DFT results

barium bismuth iron oxide (Ba2BiFeO6) [No. 225] by r2SCAN + SOC -> orbital moment of Fe for c-axis magnetisation 0.017 μ_B
intermetallic Sc3ZrFe8 [No. 160] by r2SCAN + SOC -> orbital moment of Zr for c-axis magnetisation -0.020 μ_B, Zr orbital moment for magnetization along the a axis -0.020 μ_B
Ag3AsSe4 [No. 121], free holes by HSE06 + SOC -> Seebeck coefficient (1e+18 cm⁻³ doping, 900 K) -85 μV K⁻¹, Seebeck coefficient (1e+19 cm⁻³ doping, 900 K) 462 μV K⁻¹, Seebeck coefficient (1e+20 cm⁻³ doping, 900 K) 337 μV K⁻¹, Seebeck coefficient (1e+21 cm⁻³ doping, 900 K) 168 μV K⁻¹
CsTaB2O6 [No. 31], W(Ta), optimal growth conditions for forming the defect by r2SCAN with HSE06 band edges -> formation energy for EF in the middle of the band gap -0.70 eV
intermetallic Ta5NbPt2 [No. 115] by DFT-r2SCAN -> EFG Vzz (Pt) 1.67 ×10²¹ V/m², asymmetry parameter η of the Pt EFG tensor 0.74
PbI2/MoxW1−xS2 (x = 0.75) heterobilayer by r2SCAN+rVV10 with HSE06 band edges -> CBO (PbI2 relative to Mo0.75W0.25S2) -0.240 eV
La6GeP4 [No. 63] by r2SCAN+rVV10 -> magnetization M 0.00 μB per atom
intermetallic Pa2MgIr2 [No. 127] by DFT-r2SCAN -> size of the Ir NMR quadrupolar coupling CQ 542 MHz, highest-frequency Ir NQR line 294 MHz
intermetallic ReRh2Pt2 [No. 139] by DFT-r2SCAN -> EFG Vzz (Re) 0.21 ×10²¹ V/m², size of the Re NMR quadrupolar coupling CQ 9.90 MHz, highest-frequency Re NQR line 2.97 MHz
SiO2(101) (I-42d)/CaSb2O6(11-20) by r2SCAN+rVV10 -> work of separation 2.04 J/m², interface dipole (ID) -0.09 eV
Ba2AgP3 [Fmmm] by r2SCAN+rVV10 -> calculated bandgap 0.00 eV
RhPd2PtSn2 [Pmc21] by DFT-r2SCAN -> EFG Vzz (Pt) 9.82 ×10²¹ V/m², asymmetry parameter η of the Pt EFG tensor 0.59
Bi2TeI [No. 166], conduction electrons by r2SCAN + SOC (remark: The undoped crystal's own electrons and holes change the coefficient by 10 μV/K or more up to 10²⁰ per cm³ at 300 K, up to 10²⁰ at 600 K and up to 10²⁰ at 900 K, and the second set's often at heavier doping and lower temperature too. Those values hang on the overlap, and on giving electrons and holes the same relaxation time. r2SCAN can close a real gap. HSE06 gives these bands no gap) -> Seebeck coefficient (1e+18 cm⁻³ doping, 300 K) -9 μV K⁻¹, Seebeck coefficient (1e+21 cm⁻³ doping, 300 K) -9 μV K⁻¹
half-Heusler DyNiSb by revTPSS -> formation energy -0.92 eV atom⁻¹
Al3O3N [No. 166], S(N), optimal growth conditions for forming the defect by r2SCAN with HSE06 band edges -> formation energy for EF in the middle of the band gap 1.72 eV
intermetallic MgNiAu2 [No. 123] by DFT-r2SCAN -> EFG Vzz (Au) -13.1 ×10²¹ V/m², asymmetry parameter η of the Au EFG tensor 0.65, size of the Au NMR quadrupolar coupling CQ 174 MHz, highest-frequency Au NQR line 92.7 MHz
intermetallic CeAuAl [No. 62], 197Au Mössbauer parameters by DFT-r2SCAN -> Au quadrupole splitting 1.43 mm/s, EFG Vzz (Au) 12.8 ×10²¹ V/m², asymmetry parameter η of the Au EFG tensor 0.54
intermetallic CuAuIn [No. 74] by DFT-r2SCAN -> size of the Au NMR quadrupolar coupling CQ 371 MHz, highest-frequency Au NQR line 186 MHz, asymmetry parameter η of the In EFG tensor 0.10
yttrium palladium germanide (YPd2Ge2) [No. 129] by DFT-r2SCAN -> second-order elastic constant C11 167 GPa, second-order elastic constant C12 86.7 GPa, second-order elastic constant C44 36.0 GPa
scandium cobalt iridium silicide (ScCoIrSi2) [No. 119] by DFT-r2SCAN -> asymmetry parameter η of the Si EFG tensor 0.64
intermetallic Ca5Zn2In [No. 140] by DFT-r2SCAN -> size of the In NMR quadrupolar coupling CQ 67.0 MHz, highest-frequency In NQR line 11.2 MHz
palladium gold telluride (Pd9AuTe2) [No. 123] by DFT-r2SCAN -> EFG Vzz (Au) 5.80 ×10²¹ V/m², asymmetry parameter η of the Au EFG tensor 0.00, size of the Au NMR quadrupolar coupling CQ 76.7 MHz, highest-frequency Au NQR line 38.4 MHz
MgCN2 [No. 166], Ce(Mg), optimal growth conditions for forming the defect by r2SCAN with HSE06 band edges -> defect formation energy at the valence band maximum (q = 0) 2.94 eV
intermetallic Ag8Au2Zn [No. 12] by DFT-r2SCAN -> EFG Vzz (Au) -1.95 ×10²¹ V/m², asymmetry parameter η of the Au EFG tensor 0.89, size of the Au NMR quadrupolar coupling CQ 25.8 MHz, highest-frequency Au NQR line 14.5 MHz